Simulation summary

According to HSE06, Y$_{\mathrm{Zr}}$-F$_{\mathrm{O}}$ in monoclinic zirconia in No. 14 (charge +1, spin 1/2, on the O site with 3 Zr at a mean 2.09 Å, about C1 symmetry, nucleus: Zr with 7 O at 2.07 to 2.19 Å, 2.16 Å from the atom with the most spin) (remark: the isotropic part lacks core polarization) has a ⁹¹Zr dipolar hyperfine term T (A∥ = a$_{iso}$ + 2T) of -0.71 MHz.